Computed values

## paraelectric thiourea (CH$_{4}$N$_{2}$S), pressure: 8 GPa
HSE06+D3 results
remark: doubtful
directional harmonic mean hole mass ⟨1/m$_{h}$*⟩⁻¹: 0.899 m₀

## AuKSe$_{2}$ (P4/mbm)
MS1 results
calculated band gap: 1.32 eV

## Ge$_{2}$LaPdPt (I$\bar{4}$m2)
AM05 results
electronic DOS in a window of about ±0.2 eV centered on the Fermi energy: 0.618 states/eV per atom

## BO$_{5}$PPb (P3$_{1}$21), biaxial ε$_{∥}$ = +2.4%, (10$\bar{1}$0) plane
PBEsol results
median energy of optical excitations: 8.780 eV
E$_{strain}$: 7.602 meV per atom
mean in-plane stress (negative in compression): 4.315 GPa

## AgAuMo$_{16}$ (C2/m), [100] axis strained uniaxially by +1.6%
r2SCAN results
electronic DOS in a window of about ±0.4 eV centered on the Fermi energy: 0.816 states/eV per atom
E$_{strain}$: 1.736 meV per atom
uniaxial stress (tension positive): 2.143 GPa

## Fe$_{2}$Ta$_{4}$TiV (P4/mmm)
HSE06 results
remark: doubtful: it includes the strain energy of another functional's geometry
formation enthalpy: 0.15 eV atom⁻¹

## FIO$_{2}$ (Cc)
HSE06+D3 results
remark: doubtful: two programs disagree under rev-vdW-DF2
calculated smallest valence-to-conduction band gap at the same k-point: 4.449 eV

## Ni5Si (Cmmm), +0.8% biaxial strain in the (001) plane
r2SCAN results
magnetization M: 0.29 μB per atom

## Fe$_{2}$Mn$_{3}$Ni (I4/mmm)
PBEsol results
calculated band gap: 0.00 eV

## OsBi6O12 (R-3), at 12 GPa
OFR2 results
electronic DOS in a window of about ±0.4 eV centered on the Fermi energy: 0.302 states/eV per atom

## Co$_{2}$MnTi (P4/mmm)
MACE-MPA-0 (machine-learned potential) results
formation enthalpy: -0.26 eV atom⁻¹

## C$_{7}$Si$_{2}$Ti$_{2}$W$_{3}$ (R3m), [0001] axis strained uniaxially by +2%
PBEsol results
volume: 12.1 Å3/atom